{"compound": "type-B CoSi₂/Si interface with 1/3 ML B in plane 2 and a doping concentration of 2.5 × 10²⁰ cm⁻³", "method": "VASP (PBE)", "EF depth into the slab bands [eV]": 0.069, "common logarithm of the n-contact specific contact resistance [Ω cm²]": -8.39, "common logarithm of the p-contact specific contact resistance [Ω cm²]": -9.16}